DFT results

Zn at the Σ7 (0001) twist grain boundary in hcp Ru, substituted for the most compressed Ru atom, one solute atom per 1.33 nm² of grain boundary / DFT-r2SCAN (remark: this method missed its lab check) / segregation energy relative to a substitutional site in bulk Ru (negative = favorable segregation) -0.21 eV